First-principles data

At the HSE06 level, a (010)-oriented surface of BaAg5Ga2 (Immm) (film 7.5 angstroms in thickness) shows a calculated E_gap of 0.00 eV.

According to LDA, a (10-11)-oriented film of Ti4Mo3 (around 11 Å thick, {433} surface in the parent cubic setting) has an average DOS within approximately ±0.2 eV of the Fermi level of 1.542 states/eV per atom.

At the AM05 level, the Se(Ge) defect in cristobalite-type germania (P41212) (1 out of 8) shows a calculated widest DOS gap near the Fermi level E_F of 2.803 eV and a calculated HOMO-LUMO gap of 2.803 eV. As measured, undoped GeO2 (amorphous) has an optical gap of 5.63 eV.

According to r2SCAN, the Fe(Al) defect in YIrAl4Si2 (P4/mmm) (1 out of 16) has a unit cell dimension a of 4.129 Å, a c-axis length of 8.232 Å, an average bond length at the dopant site (9 nearest neighbors) of 2.712 Å and a relative change in mean atomic volume of -0.668 %.

According to r2SCAN, Cu8Li3Zn3 (C2/m) has an E_form of -0.08 eV/atom.

At the HSE06 level, a neutral Mn vacancy in MnCl4 (C2/c) (30-atom cell) (remark: doubtful) shows a calculated widest DOS gap near the Fermi level E_F of 0.739 eV.

According to SevenNet-l3i5 (machine-learned potential), the As(Fe) defect (next to 8 Fe) in Fe11Si5 (Pm-3m) (1 out of 22) has a substitution energy of 0.42 eV.

At the vdW-DF level, a (001)-oriented surface of TaNbC2 (I41/amd) (film 11.1 angstroms in thickness) shows a WF of 3.54 eV.

At the HSE06 level, the neutral Cu(Ti) defect (8-fold site) in Ti3Co4Cu (R-3m) (32 atoms per supercell) shows an average DOS within approximately ±0.4 eV of the Fermi level of 0.283 states/eV per atom.

According to SCAN+rVV10, the (001) surface of SrMg4Ag2 (P42/mnm) (6.8 Å film) (remark: doubtful) has an average DOS within approximately ±0.2 eV of the Fermi level of 0.491 states/eV per atom.

At the r2SCAN+D4 level, the neutral V(Zn) defect (site 1 of 4) in Mg3HgZn4Te8 (P3m1) (48 atoms per supercell) (remark: doubtful: the moment doesn't fit the electron count, so bands are partly filled on this k-mesh) shows a net μ_spin per cell of 1.333 Bohr magnetons and a max. atomic spin moment m_s of 0.175 Bohr magnetons.

At the PBEsol level, a (100)-oriented surface of Mg5In2Ga (I4/mmm) (film 11.1 angstroms in thickness) shows an E_surf of 0.72 J m-2.

At the LDA level, the B(C) defect (site 4 of 5) in germanium carbide (GeC) (P3m1) (1 out of 15) (remark: doubtful: it includes the strain energy of another functional's geometry) shows a substitution energy of 0.73 eV.

At the optB88-vdW level, Sn substituting for Si (site 5 of 8) in Ge3Si8C (P3m1) (1 in 32) (remark: doubtful: it includes the strain energy of another functional's geometry) shows a substitution energy of 0.90 eV.

According to r2SCAN+SOC, Rb2LaOsO6 (Fm-3m) has an average DOS within approximately ±0.4 eV of the Fermi level of 0.409 states/eV per atom.

According to HSE06, a (110)-oriented surface of Ta3Pt4 (I4/mmm) (film 4.7 angstroms in thickness) (remark: doubtful) has an average DOS within approximately ±0.2 eV of the Fermi level of 0.473 states/eV per atom.